Calculated properties

| Formula | Symmetry | Functional | Unscreened plasma energy of free electrons [eV] | Least unscreened plasma energy over polarisations [eV] | Lowest plasmon [eV] | Plasmonic quality −ε1/ε2 at 633 nm | Sunlight absorbed by an opaque piece [%] | Daylight through a 10 nm film [%] |
|---|---|---|---|---|---|---|---|---|
| Ni5AlP2 | Immm | r2SCAN meta-GGA | 4.64 | 3.75 | 20.32 | 0.50 | 38 | 37 |